PBEsol predicts that Mg2SnGeO6 in R3 (-1.6% uniaxial strain parallel to [1-100]) has a cell parameter a of 5.077 Å, a lattice parameter c of 13.90 Å, a ρ of 5.335 g/cm3, a mean distance to the closest neighbouring atom of 1.951 Å, a shortest Ge–X distance (X in the first shell) of 1.870 Å and a longest Ge–neighbour distance in the first coordination sphere of 1.986 Å.
LDA predicts that Al2SeS in R3m has an atomic volume of 22.3 Å³/atom.
rev-vdW-DF2 predicts that B2 FeCo has a formation energy of -0.03 eV/atom.
Stillinger-Weber (force field) gives zinc-blende ZnS (+3% (001) biaxial strain, out-of-plane dimension fixed) a strain energy Es of 16.63 meV per atom and an average in-plane stress (σxx + σyy)/2 (tensile > 0) of 4.348 GPa.
SevenNet-l3i5 (machine-learned potential) gives Sn4S7Te in R3m ((0001) biaxial strain, ε = +2%) a strain energy Es of 3.455 meV per atom and an average in-plane stress (σxx + σyy)/2 (tensile > 0) of 1.041 GPa.
PBEsol predicts that Mg2CdHgTe4 in Cm has a calculated band gap Eg of 0.93 eV.
PBEsol predicts that HfZrO4 in P-4m2 (strained +1.2% in shear between [001] and [110]) has a strain energy Es of 0.153 meV per atom and a shear stress of 0.357 GPa.
PBEsol predicts that BaSrRu2O6 in P4/mmm (-1.5% biaxial strain in the (100) plane) has an atomic volume of 12.1 Å³/atom.
LAK predicts that MgPb2Hg3S6 in P4/mmm (remark: doubtful: it includes the strain energy of another functional's geometry) has a formation energy of -0.40 eV/atom.
LDA gives MoVN2 in P-6m2 a calculated band gap Eg of 0.00 eV.
As measured, ScP (Fm-3m) has a density of 3.28 g/cm³ (X-ray) and a = 5.312 Å (NaCl type). PBEsol predicts that rock-salt ScP has a ρ of 3.492 g/cm3, a mean distance to the closest neighbouring atom of 2.623 Å, a cell parameter a of 5.247 Å and a mean bond length between the P site and its 6 nearest neighbours of 2.623 Å.
As measured, BaO2 (I4/mmm) has a = 3.816, c = 6.851 Å (C11, tetragonal) and a density of 5.43 g/cm³ (tetragonal). r2SCAN gives tetragonal BaO2 in I4/mmm a cell parameter a of 3.810 Å, a lattice parameter c of 6.858 Å, a ρ of 5.648 g/cm3, a mean distance to the closest neighbouring atom of 1.883 Å and a shortest interatomic distance involving Ba of 2.689 Å.